gaseous Mg(OH)(dmap)⁻, doublet, anion of: (1-dimethylamino-2-propoxo)(hydroxo)magnesium / ωB97X-D3(BJ) (remark: the ion is at best metastable) / shortest centre–ligand Mg–O bond distance: 1.897 angstrom / maximum centre-to-ligand Mg–O distance: 1.925 angstrom / d(Mg–N): 2.259 angstrom / minimum N-Mg-O angle: 82 degrees / ∠(N–Mg–O)_max: 95 degrees / O–Mg–O angle: 123 degrees